Q: What does r2SCAN molecular dynamics give for the recoil ejection of AlBr from the surface of pristine Al(110) after an uptake of 6.7 Br atoms nm⁻² (outward-normal kick to the whole AlBr group incl. shared ligands, 7 Al-Al, 1 Al-Br and 1 Br-Al bonds to the surface, Al 2.24 Å below the highest atom, 0.90 nm² cell, 0 K, single trajectory at 3.651 eV recoil)?
A: The kinetic energy of the AlBr along the normal (at 22.71 fs) is 2.86 eV, the kinetic energy of the AlBr along the normal (at 46.06 fs) is 1.95 eV, the kinetic energy of the AlBr along the normal (at 71.76 fs) is 1.86 eV, the kinetic energy of the AlBr along the normal (at 102.48 fs) is 1.76 eV, the kinetic energy of the AlBr along the normal (at 129.75 fs) is 1.53 eV and the kinetic energy of the AlBr along the normal (at 160.92 fs) is 1.22 eV.